Crystal; Space group; Case; Theory; Remark; Result
Fe2OF3; Cmcm, orthorhombic; -; PBE+U; "not the ground state; doubtful"; "mean density of states in a window of roughly ±0.4 eV centred on EF 0.270 states/eV per atom; spin polarisation of the electronic states near the Fermi level -100 %"
hexagonal Na3Sb; -; at p = 0.5 GPa; DFT-r2SCAN; -; relative change in volume ΔV/V0 -2.407 %